| Crystal | Space group | Case | Theory | Remark | ¹⁴N quadrupole coupling constant e²qQ/h [MHz] | Quadrupolar asymmetry parameter η_Q |
|---|---|---|---|---|---|---|
| wurtzite AlN | P63mc | Sc on Al's site next to a vacancy of N, charge -2, spin 1/2, about C1 symmetry, nucleus: N with 4 Al at 1.86 to 1.97 Å, 3.53 Å from the atom with the most spin | HSE06 | the sign means little, as η is near 1 | -0.23 | 0.91 |